The reaction In* + F* + CH4(g) → In(CH3)* + HF(g) at a top In atom (originally bonded to 3 O and 3 F) on fluorinated bixbyite In2O3(111), with 3.4 F per nm² (1.78 nm² cell) was studied in r2SCAN+rVV10 (remark: not checked against measurements; a state may be metastable), where its reaction energy of the ligand's uptake equals 2.09 eV.
Within r2SCAN+rVV10, the reaction In* + F* + HCl(g) → InCl* + HF(g) at a top In atom (originally bonded to 6 F) on (01-12) surface of InF3 (1.17 nm² cell) (remark: not checked against measurements) is found to have a reaction energy of the ligand's uptake of -0.31 eV.
The reaction Si* + F* + SiCl4(g) → SiCl* + SiFCl3(g) at a top Si atom (originally bonded to 3 O and 1 F) on amorphous SiO2 with 4.1 F/nm² (1.45 nm² cell) was studied in RPBE//r2SCAN+rVV10 (remark: not checked against measurements; one patch of a glass that a learned potential made), where its reaction energy of the ligand's uptake equals 0.06 eV.
The reaction Y* + F* + CH4(g) → Y(CH3)* + HF(g) at a top Y atom (originally bonded to 8 F) on (010) surface of YF3 (1.66 nm² cell) was studied in RPBE//r2SCAN+rVV10 (remark: not checked against measurements), where its reaction energy of the ligand's uptake equals 2.96 eV.